Relaxed structures from a DFT study of interstitial Na at the C core of the 30° Shockley partial in SiC (F-43m)

They can include metastable forms and reference structures, such as a clean host or a free molecule. Learned potentials proposed many of the starting structures, and made any amorphous part.

The defect in the dipole's cell (C288NaSi288, net moment 1 μB), relaxed in r2SCAN:
577
Lattice="16.4965 -15.1155 0.7512 15.6266 15.1155 -0.6638 0 0 12.3218" pbc="T T T"
C 9.607 7.229 -0.274
Si 20.344 5.346 -0.167
C 20.324 7.224 -0.172
Si 11.405 7.853 -0.19
Si 22.095 7.858 -0.228
C 11.421 9.746 -0.169
C 16.861 2.197 -0.055
Si 13.288 2.825 -0.09
Si 18.623 2.831 -0.08
C 13.228 4.71 -0.143
C 18.576 4.714 -0.125
Si 15.009 5.337 -0.122
C 14.988 7.223 -0.133
Si 16.768 7.849 -0.128
C 16.769 9.734 -0.103
Si 13.216 10.369 -0.107
Si 18.546 10.357 -0.12
C 18.56 12.241 -0.066
C 13.26 12.259 -0.037
Si 15.056 12.896 -0.017
Si 11.721 0.296 0.063
Si 10.01 -2.286 0.245
Si 20.633 -2.188 0.178
C 10.04 -0.395 0.186
C 22.518 -5.333 0.317
C 24.319 -2.761 0.333
Si 8.261 -4.827 0.367
Si 24.313 -4.681 0.386
C 8.286 -3.004 0.368
C 6.466 -5.393 0.454
Si 4.699 -2.256 0.566
Si 26.146 -2.175 0.652
C 4.702 -0.364 0.727
C 31.661 -0.324 0.845
Si 3.018 0.313 0.764
Si 29.914 0.316 0.896
C 3.232 2.205 0.915
C 26.299 -0.287 0.954
Si 5.057 2.813 0.98
Si 26.521 2.893 1.137
C 5.098 4.707 1.056
C 26.545 4.763 1.17
Si 6.902 5.319 1.187
Si 8.707 7.872 1.239
C 7.376 -0.516 1.288
C 8.795 2.134 1.319
C 24.75 2.347 1.256
C 10.528 4.698 1.326
Si 22.996 5.385 1.286
C 22.986 7.25 1.294
Si 10.578 2.806 1.387
Si 21.273 2.844 1.401
C 15.909 4.711 1.426
C 21.237 4.726 1.364
Si 12.318 5.333 1.38
Si 17.682 5.339 1.416
C 12.304 7.223 1.364
C 17.66 7.222 1.407
Si 14.093 7.85 1.405
Si 19.435 7.848 1.379
C 14.102 9.739 1.432
C 19.431 9.728 1.4
Si 15.888 10.366 1.448
C 23.086 -0.311 1.49
C 14.195 2.195 1.473
C 19.519 2.204 1.465
Si 15.962 2.826 1.473
C 15.922 12.256 1.509
Si 17.704 12.891 1.5
C 12.572 -0.331 1.626
C 17.85 -0.319 1.585
Si 9.017 0.256 1.597
Si 14.31 0.309 1.586
Si 19.604 0.32 1.551
Si 24.725 0.528 1.591
C 14.394 -12.903 1.693
Si 16.176 -12.272 1.672
C 16.227 -10.382 1.73
Si 18.013 -9.754 1.742
Si 16.221 -4.72 1.739
C 16.177 -2.835 1.69
Si 12.629 -2.218 1.709
Si 17.945 -2.204 1.685
Si 12.689 -9.739 1.78
C 12.691 -7.859 1.798
C 18.03 -7.864 1.764
Si 14.465 -7.233 1.766
Si 19.817 -7.239 1.799
C 14.448 -5.349 1.754
C 19.81 -5.348 1.78
Si 10.899 -4.752 1.817
Si 21.596 -4.712 1.828
C 10.881 -2.874 1.784
C 21.556 -2.824 1.763
Si 23.333 -2.159 1.784
C 23.414 -7.886 1.916
Si 9.142 -7.262 1.892
C 9.138 -5.404 1.899
Si 7.371 -2.325 1.853
C 25.218 -5.332 1.963
Si 5.58 -4.771 2.014
C 5.592 -2.901 2.047
Si 27.023 -4.728 2.111
C 27.061 -2.835 2.188
Si 5.795 0.255 2.167
Si 28.877 -2.218 2.263
C 2.149 -0.329 2.279
Si 0.415 0.314 2.326
C 29.02 -0.324 2.416
Si 27.29 0.323 2.505
C 5.99 2.145 2.508
C 27.374 2.223 2.647
Si 25.661 5.385 2.734
Si 7.823 2.745 2.779
Si 23.89 2.947 2.825
C 7.814 4.664 2.758
C 23.877 4.799 2.816
Si 9.609 5.321 2.838
C 9.608 7.228 2.805
C 22.164 2.224 2.941
C 13.225 4.708 2.937
Si 20.345 5.348 2.913
C 14.989 7.223 2.947
C 20.325 7.227 2.907
Si 11.404 7.854 2.891
Si 22.097 7.862 2.851
C 11.418 9.749 2.912
Si 22.224 0.332 3.041
C 11.499 2.184 2.965
C 16.862 2.197 3.026
Si 13.278 2.82 2.99
Si 18.623 2.831 3
C 18.577 4.714 2.955
Si 15.007 5.336 2.958
Si 16.77 7.85 2.952
C 16.774 9.737 2.976
Si 13.213 10.37 2.974
Si 18.555 10.363 2.957
C 13.253 12.261 3.047
C 18.587 12.252 3.005
C 15.202 -0.322 3.137
C 20.488 -0.31 3.119
Si 11.624 0.298 3.123
Si 16.953 0.311 3.114
Si 15.048 12.895 3.065
C 17.049 -12.904 3.2
Si 18.847 -12.275 3.213
C 18.856 -2.833 3.249
Si 15.278 -2.207 3.221
C 9.868 -0.352 3.179
Si 13.524 -12.266 3.253
C 13.565 -10.377 3.304
C 18.901 -10.384 3.281
Si 20.699 -9.767 3.337
Si 15.344 -9.75 3.281
C 15.354 -7.862 3.302
Si 17.134 -7.235 3.301
C 11.79 -5.362 3.347
C 17.121 -5.348 3.288
Si 13.555 -4.726 3.298
Si 18.901 -4.72 3.303
C 13.518 -2.843 3.253
Si 9.962 -2.237 3.306
Si 20.629 -2.194 3.264
C 10.033 -7.867 3.414
C 20.72 -7.868 3.353
Si 11.803 -7.238 3.353
Si 22.514 -7.24 3.428
C 22.52 -5.331 3.396
Si 8.236 -4.765 3.438
C 8.217 -2.886 3.418
C 24.329 -2.751 3.409
C 6.462 -5.385 3.532
Si 24.316 -4.678 3.465
Si 4.749 -2.241 3.624
Si 26.176 -2.187 3.731
C 4.863 -0.348 3.708
Si 3.105 0.303 3.801
C 31.637 -0.325 3.932
C 26.415 -0.32 4.047
Si 29.894 0.316 3.988
Si 24.771 0.527 3.957
C 3.248 2.199 3.986
Si 5.069 2.8 4.048
C 5.102 4.703 4.128
Si 26.535 2.901 4.223
C 24.78 2.341 4.343
C 26.55 4.769 4.252
Si 6.905 5.316 4.259
Si 8.707 7.872 4.318
C 8.778 2.149 4.395
C 10.526 4.7 4.407
C 21.236 4.729 4.445
Si 22.994 5.392 4.374
C 12.305 7.223 4.443
C 22.983 7.257 4.377
C 19.515 2.205 4.546
Si 10.565 2.807 4.466
Si 21.27 2.847 4.484
C 15.907 4.709 4.506
Si 12.316 5.332 4.46
Si 17.681 5.338 4.496
C 17.659 7.221 4.487
Si 14.093 7.85 4.484
Si 19.434 7.848 4.459
C 14.104 9.739 4.51
C 19.429 9.726 4.481
Si 15.891 10.366 4.526
C 23.196 -0.274 4.596
Si 19.592 0.32 4.642
C 14.188 2.194 4.551
Si 15.957 2.824 4.553
C 15.928 12.256 4.583
Si 17.714 12.891 4.567
C 12.53 -0.328 4.679
C 17.842 -0.319 4.671
Si 8.953 0.274 4.692
Si 14.285 0.307 4.652
C 14.388 -12.903 4.774
Si 16.172 -12.271 4.752
C 16.226 -10.381 4.811
Si 18.012 -9.752 4.821
C 18.031 -7.862 4.844
Si 14.466 -7.232 4.849
C 14.448 -5.348 4.838
Si 16.221 -4.721 4.822
C 10.855 -2.855 4.843
C 16.175 -2.836 4.774
C 21.573 -2.809 4.843
Si 12.609 -2.213 4.78
Si 17.943 -2.204 4.768
Si 12.693 -9.735 4.862
C 12.693 -7.856 4.882
Si 19.819 -7.235 4.878
C 19.814 -5.342 4.86
Si 10.888 -4.735 4.888
Si 21.603 -4.704 4.907
Si 23.362 -2.141 4.872
C 23.415 -7.887 4.993
Si 9.135 -7.246 4.964
C 9.124 -5.378 4.963
C 25.217 -5.331 5.043
Si 7.347 -2.297 5.011
C 7.354 -0.486 4.994
Si 5.576 -4.769 5.095
C 5.581 -2.906 5.134
Si 27.022 -4.728 5.197
C 27.057 -2.836 5.281
C 2.174 -0.327 5.317
Si 5.765 0.274 5.305
Si 28.872 -2.212 5.352
Si 0.431 0.314 5.383
C 28.998 -0.317 5.52
Si 27.245 0.335 5.605
C 5.965 2.166 5.598
C 27.375 2.228 5.732
Si 7.804 2.752 5.849
C 7.809 4.672 5.839
Si 25.656 5.389 5.812
Si 23.896 2.907 5.894
C 23.881 4.779 5.891
Si 9.607 5.323 5.917
C 9.608 7.23 5.886
Si 22.093 7.867 5.933
C 11.5 2.186 6.043
C 22.161 2.225 6.016
C 13.225 4.709 6.017
C 18.575 4.714 6.037
Si 15.007 5.336 6.038
Si 20.343 5.348 5.994
C 14.988 7.222 6.028
C 20.323 7.227 5.989
Si 16.768 7.849 6.032
Si 11.406 7.853 5.97
C 11.422 9.747 5.992
Si 18.549 10.359 6.037
Si 22.258 0.343 6.104
C 16.857 2.196 6.106
Si 13.275 2.822 6.069
Si 18.621 2.83 6.081
C 16.771 9.735 6.057
Si 13.218 10.369 6.053
C 18.57 12.244 6.086
C 13.264 12.26 6.124
Si 15.062 12.896 6.143
C 15.179 -0.321 6.213
C 20.505 -0.305 6.183
Si 11.63 0.299 6.203
Si 16.939 0.31 6.193
C 17.054 -12.905 6.274
Si 13.524 -12.267 6.337
Si 18.852 -12.276 6.283
C 13.502 -2.837 6.329
C 18.859 -2.832 6.328
Si 15.266 -2.206 6.299
Si 20.634 -2.188 6.34
C 9.904 -0.349 6.259
C 13.567 -10.378 6.386
C 18.903 -10.385 6.356
Si 15.345 -9.75 6.362
Si 20.7 -9.764 6.408
C 15.356 -7.863 6.383
C 20.72 -7.867 6.429
Si 11.798 -7.23 6.432
Si 17.136 -7.235 6.382
C 11.778 -5.35 6.425
C 17.124 -5.348 6.368
Si 13.547 -4.721 6.376
Si 18.904 -4.719 6.383
Si 9.959 -2.235 6.386
C 10.024 -7.853 6.492
Si 22.513 -7.238 6.504
C 22.519 -5.331 6.476
Si 8.24 -4.775 6.528
Si 24.314 -4.681 6.546
C 8.235 -2.933 6.519
C 24.32 -2.761 6.493
C 6.46 -5.383 6.615
Si 4.718 -2.253 6.695
Si 26.147 -2.174 6.813
C 4.735 -0.359 6.753
Si 3.039 0.312 6.878
C 31.672 -0.324 7.006
C 26.3 -0.287 7.116
Si 29.921 0.316 7.058
C 3.234 2.205 7.067
Si 5.053 2.828 7.118
C 5.096 4.721 7.208
Si 26.522 2.894 7.297
C 26.545 4.765 7.329
Si 6.899 5.335 7.33
C 24.751 2.347 7.417
Si 22.995 5.391 7.447
Si 8.709 7.877 7.398
C 8.782 2.158 7.463
Si 10.57 2.808 7.542
C 10.527 4.703 7.487
C 21.237 4.729 7.525
Si 12.318 5.334 7.54
C 12.306 7.225 7.525
C 22.983 7.259 7.456
Si 19.433 7.85 7.54
C 14.184 2.194 7.632
C 19.518 2.204 7.626
Si 15.955 2.824 7.633
Si 21.273 2.846 7.561
C 15.906 4.709 7.587
Si 17.68 5.339 7.577
C 17.658 7.222 7.568
Si 14.095 7.851 7.565
C 14.105 9.741 7.593
C 19.428 9.729 7.562
Si 15.892 10.368 7.608
C 17.848 -0.319 7.744
C 23.087 -0.311 7.651
Si 8.925 0.266 7.727
Si 14.276 0.308 7.739
Si 19.603 0.32 7.711
C 15.932 12.258 7.669
Si 17.72 12.891 7.656
Si 16.18 -12.273 7.832
C 16.175 -2.836 7.849
Si 17.944 -2.204 7.845
C 12.516 -0.325 7.773
Si 24.726 0.529 7.752
C 14.397 -12.904 7.853
C 16.23 -10.383 7.891
Si 18.015 -9.755 7.901
Si 12.69 -9.738 7.94
C 18.032 -7.865 7.925
Si 14.465 -7.232 7.926
C 14.448 -5.349 7.914
C 19.811 -5.348 7.941
Si 16.221 -4.721 7.899
C 10.845 -2.845 7.936
C 21.557 -2.823 7.924
Si 12.602 -2.21 7.864
Si 23.333 -2.159 7.945
C 7.295 -0.47 7.899
C 12.692 -7.857 7.957
Si 19.819 -7.239 7.959
Si 10.883 -4.728 7.974
Si 21.597 -4.712 7.988
C 23.414 -7.877 8.073
Si 9.133 -7.239 8.053
C 9.119 -5.367 8.064
C 25.219 -5.329 8.123
Si 7.333 -2.269 8.055
Si 5.572 -4.76 8.174
C 5.572 -2.893 8.21
Si 5.663 0.246 8.228
Si 27.025 -4.726 8.272
C 27.064 -2.834 8.348
Si 28.881 -2.217 8.423
C 2.191 -0.327 8.43
Si 0.439 0.312 8.483
C 29.025 -0.324 8.577
Si 27.293 0.322 8.665
C 5.957 2.177 8.652
C 27.376 2.223 8.806
Si 7.829 2.836 8.882
C 7.815 4.707 8.918
Si 25.661 5.387 8.89
Si 23.89 2.948 8.985
C 23.877 4.8 8.975
Si 9.621 5.336 8.998
C 9.611 7.236 8.967
Si 22.095 7.868 9.014
C 11.493 2.186 9.127
C 22.164 2.224 9.101
C 13.225 4.708 9.099
C 18.576 4.715 9.116
Si 15.007 5.336 9.119
Si 20.345 5.349 9.073
C 14.989 7.223 9.109
C 20.325 7.23 9.069
Si 11.408 7.859 9.051
Si 16.77 7.851 9.113
C 16.775 9.738 9.138
C 11.42 9.753 9.073
Si 13.216 10.372 9.135
Si 18.555 10.365 9.12
Si 22.224 0.332 9.201
C 16.86 2.197 9.184
Si 13.274 2.82 9.151
Si 18.622 2.831 9.16
C 13.257 12.263 9.207
C 18.589 12.256 9.175
Si 15.055 12.896 9.225
C 15.193 -0.322 9.285
C 20.488 -0.311 9.279
Si 11.603 0.302 9.299
Si 16.947 0.311 9.268
C 17.055 -12.907 9.36
Si 13.526 -12.267 9.413
Si 18.85 -12.278 9.369
C 18.905 -10.386 9.441
Si 15.345 -9.751 9.441
C 17.122 -5.348 9.448
C 13.511 -2.841 9.403
C 18.856 -2.834 9.409
Si 15.272 -2.207 9.375
Si 20.63 -2.195 9.424
C 9.83 -0.339 9.405
C 13.567 -10.378 9.463
Si 20.7 -9.763 9.494
C 15.355 -7.863 9.462
C 20.721 -7.866 9.514
Si 11.802 -7.235 9.508
Si 17.136 -7.236 9.461
C 11.786 -5.357 9.498
Si 13.552 -4.724 9.453
Si 18.902 -4.721 9.464
Si 9.947 -2.224 9.483
C 10.031 -7.864 9.566
Si 22.515 -7.237 9.589
C 22.521 -5.329 9.557
Si 8.224 -4.742 9.622
Si 24.317 -4.677 9.626
C 8.191 -2.848 9.635
C 24.33 -2.75 9.57
C 6.456 -5.374 9.698
Si 4.749 -2.239 9.796
Si 26.177 -2.186 9.891
C 4.88 -0.336 9.913
Na 7.205 0.611 9.889
Si 3.109 0.303 9.988
C 31.652 -0.324 10.089
Si 29.902 0.316 10.147
Si 24.772 0.527 10.116
C 26.416 -0.319 10.207
C 3.243 2.2 10.152
Si 5.05 2.815 10.206
C 5.102 4.71 10.293
Si 26.536 2.9 10.381
C 26.551 4.768 10.408
Si 6.901 5.326 10.43
C 24.78 2.341 10.502
Si 22.994 5.39 10.534
C 22.984 7.255 10.536
Si 8.708 7.875 10.481
C 8.798 2.139 10.6
Si 10.579 2.809 10.634
Si 21.269 2.846 10.644
C 10.526 4.702 10.57
C 21.235 4.728 10.606
Si 12.319 5.334 10.622
C 12.305 7.225 10.605
C 17.659 7.222 10.649
Si 19.434 7.849 10.621
Si 14.094 7.85 10.646
C 19.428 9.729 10.646
C 14.192 2.195 10.711
C 19.515 2.205 10.705
Si 15.96 2.825 10.713
C 15.908 4.71 10.667
Si 17.682 5.339 10.657
C 14.104 9.74 10.672
Si 15.89 10.367 10.688
C 15.927 12.257 10.747
Si 17.712 12.892 10.735
C 12.553 -0.33 10.836
C 17.841 -0.319 10.826
C 23.196 -0.274 10.757
Si 14.299 0.308 10.808
Si 19.592 0.32 10.8
C 14.391 -12.904 10.934
Si 16.176 -12.272 10.913
C 16.175 -2.836 10.93
Si 12.619 -2.217 10.937
Si 17.942 -2.204 10.926
C 16.228 -10.382 10.972
Si 18.014 -9.753 10.982
Si 12.693 -9.736 11.02
C 12.693 -7.857 11.037
C 18.032 -7.863 11.005
Si 14.466 -7.232 11.006
Si 19.82 -7.236 11.041
C 14.448 -5.349 10.994
C 19.815 -5.343 11.021
Si 10.893 -4.746 11.044
Si 16.221 -4.721 10.98
C 10.867 -2.865 11.002
C 21.573 -2.81 11.004
Si 23.362 -2.141 11.033
Si 9.139 -7.257 11.119
C 9.133 -5.396 11.119
Si 21.603 -4.704 11.069
Si 9.113 0.246 11.086
C 23.415 -7.883 11.158
C 25.217 -5.33 11.205
Si 5.575 -4.767 11.264
C 5.576 -2.894 11.32
Si 7.349 -2.306 11.277
Si 27.023 -4.727 11.358
C 27.057 -2.835 11.442
Si 28.873 -2.211 11.511
C 2.177 -0.326 11.499
Si 0.431 0.313 11.552
Si 5.643 0.259 11.64
C 28.999 -0.317 11.678
Si 27.245 0.335 11.764
C 5.952 2.158 11.762
C 7.349 -0.486 11.903
C 27.374 2.229 11.892
Si 7.814 2.756 12.044
C 7.807 4.669 12.005
Si 25.658 5.381 11.971
Si 23.895 2.905 12.054
C 23.881 4.775 12.05
Si 9.608 5.323 12.082
C 11.516 2.18 12.21
C 22.161 2.224 12.176
C 20.503 -0.305 12.343
Si 22.258 0.343 12.264
C 17.053 -12.905 12.439
C 15.193 -0.321 12.372
Si 16.947 0.311 12.352
Si 13.523 -12.267 12.497
Si 18.85 -12.276 12.451
C 13.566 -10.377 12.545
C 18.903 -10.385 12.52
Si 15.344 -9.75 12.522
C 15.355 -7.862 12.542
Si 17.135 -7.235 12.542
C 17.122 -5.347 12.528
Si 13.552 -4.725 12.535
Si 18.903 -4.719 12.544
C 13.513 -2.841 12.487
C 18.858 -2.831 12.488
Si 15.274 -2.207 12.458
Si 20.7 -9.768 12.577
C 10.029 -7.866 12.648
C 20.72 -7.87 12.594
Si 11.801 -7.238 12.59
C 11.785 -5.36 12.582
Si 22.514 -7.24 12.671
